Simulation summary

thorium aluminum hydride (Th2AlH4) in I4/mcm, #140 by DFT (r2SCAN) => magnitude of the volume expansion relative to the H-free host 12.2 %